Simulation summary

## Ga (Cmcm, No. 63), single-crystalline, (011) top surface, in-plane current with I ⟂ [100], specularity parameter p = 0 at all surfaces
r2SCAN + a Boltzmann size-effect model results
remark: not checked against measurements; the lattice has imaginary phonons at 295 K in one or more functionals
square-wire resistivity at 295 K and 5 nm linewidth: 24.6 μΩ·cm
square-wire resistivity at 295 K and 10 nm linewidth: 17.0 μΩ·cm
square-wire resistivity at 295 K and 20 nm linewidth: 13.2 μΩ·cm

## a free-standing (100) film of 6 cation layers cut from rutile (P42/mnm) TiO2, 2×2 cell, with 1 H2O taken up on each face per 54 Å² cell
PBEsol on r2SCAN+rVV10 geometries results
remark: not checked against measurements; these methods wrongly put other TiO2 phases below rutile
energy relative to bulk rutile (P42/mnm) and isolated H₂O at 0 K: 133.9 meV per cation

## gas-phase reaction CrO2(OiPr)2 → CrO2(OH)(OiPr) + propene
ωB97M(2)//PBE0-D3(BJ) results
remark: not checked against measurements
molar enthalpy of reaction, Δ_rH_m, at 298 K: 86.1 kJ/mol

## SrTiO₃ perovskite, (110) film clamped to the lattice of SrNbO3, space group Cc, pseudocubic axes a ≤ b
LDA results
remark: the same calculation in PBEsol on the r2SCAN+rVV10 structure missed its lab check; its symmetry isn't settled
high-frequency dielectric constant along a: 6.03
high-frequency dielectric constant along b: 6.03
high-frequency dielectric constant along c: 5.69

## sp²-bonded amorphous BN with a single Ga interstitial, charge state +3, EF at midgap, averaged over the lowest-energy site of each cell
r2SCAN+rVV10 on r2SCAN geometries results
remark: not checked against measurements; the glass is a bond-switching model; the glass settled further in some cells; charge or spin leaves the guest in some cells; an electronic state is unsure
heat of solution relative to bulk Ga: 3.84 eV
solution energy relative to an isolated Ga atom: 0.81 eV

## glassy InGaZnO₄, O atom (bonded to 3 In and 1 Zn; 3.79 Å from the defect) at interstitial H (charge -1; as H on metal; nearest metals Ga at 1.6 Å, Zn at 1.8 Å, Ga at 2.9 Å, In at 3.0 Å and Ga at 3.2 Å)
LAK on r2SCAN geometries results
remark: such values missed their lab check; a learned potential made the glass; usually not the lowest form at this charge
¹⁷O C_Q: -3.22 MHz

## Ni₂Si (Pnma, No. 62), vacancies created by randomly removing Si atoms, 6.2 defects per 100 lattice sites, i.e. 19% of the Si sublattice
PBEsol results
root mean square deviation (RMSD) of atomic positions from the lattice sites: 0.10 angstrom
largest principal strain against the perfect crystal at equal volume (in any cell, uncertain by up to 2 points): 0.9 %

## TiN(111), with a full layer of NH in the places of the next N, reaction N-TiCl3* + NH3 → N-TiCl2(NH2)* + HCl (co-reactant's ligand exchange; following N-H* + TiCl4 → N-TiCl3* + HCl; the grafted Ti is bonded to one N and two NH of the surface), 0.93 nm² cell
rev-vdW-DF2//r2SCAN+rVV10 results
remark: r2SCAN+rVV10 missed its lab check on barriers; a lower path may exist
activation barrier from the adsorbed state: 1.54 eV
ETS − E(separated reactants): 0.91 eV
reverse barrier from the adsorbed products: 0.08 eV
overall kinetic barrier for reaction and desorption (largest cumulative climb between any state and a later one): 1.68 eV

## 4H-CSi (P6₃mc, No. 186), silicon divacancy (VSi–VSi), both defect sites at hexagonal (h) Si positions, net magnetization 6 μB in charge state -2 and 5 μB in charge state -3, with charge state -2 in a metastable structure
r²SCAN results
remark: the same atoms are lower as another defect; the spin is unsure; the pair isn't bound at some charges; such barriers missed their lab check, and real ones can be far lower
classical barrier for electron capture at charge state -2 (configuration-coordinate diagram): 0.65 eV
Marcus barrier for electron capture in charge state -2: 0.60 eV
Marcus barrier for hole capture in charge state -3: 2.46 eV

## isolated bismuth atom adsorbed on pristine monoclinic HfO₂(1̄11), unreacted adsorbed state
r2SCAN+rVV10 results
remark: this method missed its lab check
binding energy relative to the free atom (positive = bound): 0.96 eV

## wurtzite AlN:Sc with 25% cation substitution and Sc columns running along the c axis, no applied stress or strain, modeled with an Al₃₆Sc₁₂N₄₈ cell
r2SCAN+rVV10 results
unit-cell dimension a: 3.220 angstrom
c: 4.999 angstrom

## gallium zinc oxide (amorphous, 2 Ga per 1 Zn), Zn atom (with a share of the trapped electrons; neighbours O at 1.83 and 2.14 Å; nearest metal Ga at 2.35 Å; 1.29 Å from the defect) at an O vacancy (charge 0; the missing O was bonded to 1 Ga and 2 Zn; nearest metals Zn at 1.3 Å, Ga at 1.8 Å, Zn at 2.8 Å, Ga at 3.0 Å and Zn at 3.1 Å)
LAK on r2SCAN geometries results
remark: such values missed their lab check; a learned potential made the glass; includes a lasting rearrangement of the glass
C_Q(⁶⁷Zn): -51.1 MHz
asymmetry parameter η of the electric field gradient tensor: 0.84

## Nd-doped α-PbO₂-type TiO₂ (2 Nd_Ti + 1 V_O per 8 f.u.), lowest-energy configuration found, zero stress, space group P1
r2SCAN+rVV10 results
remark: not checked against measurements; the α-PbO2-type cell is probably only metastable; the α-PbO2-type cell is partly reconstructed; the α-PbO2-type cell's phonons weren't tested
mean bond distance around Ti: 1.910 angstrom
CN_eff(Ti): 4.9
mean bond distance around Nd: 2.415 angstrom
CN_eff(Nd): 7.2

## CH₂CH₂CH₂C adsorbed on the Ru(0001) surface
rev-vdW-DF2 results
Bader charge on the adsorbate (net): -0.65 e
adsorbate-induced work function change, one adsorbate per 1.02 nm²: -0.65 eV
highest-frequency harmonic mode of the adsorbate: 2955 cm^-1

## gaseous pentakis(dimethylamido)niobium (Nb(NMe2)5), Nb atom (bonded to 5 N), isolated molecule
HSE06 ΔSCF on r2SCAN+rVV10 geometries results
remark: its lab check passed, but lacked some of these elements; its calibration, in a metal, may not carry over; less sure for a transition metal in a compound
Nb 3d5/2 XPS binding energy on the vacuum scale with single-line experimental calibration: 210.14 eV

## O at an interstitial site in amorphous In-Zn oxide (In:Zn = 2:1 at. ratio), site relaxing to a peroxide at q = 0, d(O–In) = 2.17, 2.18 Å on the first O and 2.14, 2.26 Å on the second, EF = E_CBM, μ_O = ½E(O₂)
r²SCAN results
remark: a learned potential made the glass; not checked against measurements, and a related check on crystals missed; a single hole may be bound too weakly; one site in one model
charged-state formation energy (q = -1): 0.33 eV

## the reaction Co(CH2CHCH2)(CO)* → Co(CO)* + CH2CHCH2* on Co/Si-terminated CoSi(100)
harmonic transition-state theory on r2SCAN+rVV10//rev-vdW-DF2 results
remark: the same calculation in rev-vdW-DF2 missed its lab check on barriers; the energy of spin polarization is rev-vdW-DF2's; the saddle has no imaginary mode on a rigid slab; may be too high, as its change with spin is borrowed; the slab's lower magnetic state isn't used
log10 of the backward rate constant in site⁻¹ s⁻¹ at 300 °C and unit coverages: 6.2

## indium gallium oxide (amorphous, 1 In per 1 Ga), Ga atom (bonded to 5 O at 1.83 to 2.08 Å), sample 3, generated by quenching, no defect introduced
r²SCAN results
remark: such values missed their lab check; a learned potential made the glass
NQCC C_Q for Ga-71: -23.6 MHz
asymmetry parameter η of the electric field gradient tensor: 0.75

## Si-O bond-breaking reaction of the SiON model cluster Si(OSiH₃)₂(NH₂)-OSiH₃ by acid hydrolysis with H₃O⁺ as the aqueous etchant, microsolvated by 3 extra waters, 1 mol/L etchant, associative route
ωB97M-V/SMD//B3LYP-D4 results
remark: this method missed its lab check; in ωB97M-V/SMD it lies below a neighboring minimum, so is no barrier from that side
G(TS3, H transfer) − G(isolated reactants) at 25 °C: 18.5 kJ/mol

## Ru-for-Ni substitution at the (110) twin boundary of MnP-structure NiSi, solute coverage 2.94 atoms/nm²
r²SCAN results
minimum Ru-Si distance: 2.34 angstrom
minimum Ru-Ni distance: 2.65 angstrom
Q_Bader of solute Ru: -0.97 e
increase in normal expansion over the pure, solute-free grain boundary: 0.07 angstrom

## clean Si(100)-p(2×2) with buckled dimers, surface Si atom (bonded to 3 Si, and to Al of the adsorbate; 0.1 Å below the adsorbate-free surface's top heavy atom; one of 2 alike) beside reacted AlHMe2 (split into CH4Al (on Si) and CH3 (on Si)), surface concentration Γ = 0.85 nm⁻²
HSE06 ΔSCF on r2SCAN+rVV10 geometries results
remark: its lab check passed, but had no case like this; other products may be lower
Si 2p3/2 core ionization energy (relative to the vacuum level of the surface with no adsorbate, calibrated using one experimental peak): 104.08 eV
EB(Si 2p3/2) − EB(substrate Si 2p3/2): -0.22 eV

## polar orthorhombic (space group No. 29) HfO₂ co-substituted with Gd (6.25% of cation sites) and Ce (3.12% of cation sites) plus compensating O-site vacancies (1.56% of O sites), zero external stress, random alloy modelled by one Hf₂₉Gd₂CeO₆₃ SQS
r²SCAN results
direction-averaged clamped-strain static permittivity: 22.6
static dielectric constant for E ∥ a (long axis), clamped cell: 19.9
ε22(0), electronic plus ionic, at fixed strain: 24.0
static relative permittivity εr along the polar c-axis at constant strain: 23.8

## C_Se in free-standing puckered monolayer GeSe
r2SCAN+rVV10+SOC results
remark: an unsure charge correction; such values missed their lab check
double donor level (2+/+) above Ev: -0.50 eV
double donor level (2+/+) below Ec: 2.06 eV
(+2/+1) charge transition level relative to the vacuum level: -5.47 eV

## Al₇InN₈ (Cm, No. 8), interstitial Mo atom (Moᵢ), alloy with an ordered atomic arrangement
DD-RSH-CAM results
remark: a lower state may be missing; less sure for a partly filled d or f shell; this method missed its lab check
donor level (+/0) above Ev: 4.70 eV
donor level (+/0) below Ec: 0.53 eV